Calculated properties

Ra2ScPuO6 (radium scandium plutonium oxide) (space group Fm-3m)
functional: r2SCAN+U
mean Bader basin volume (Ra): 25.4 Å³
mean Bader basin volume (Sc): 8.5 Å³
mean Bader basin volume (Pu): 14.2 Å³
mean Bader basin volume (O): 13.9 Å³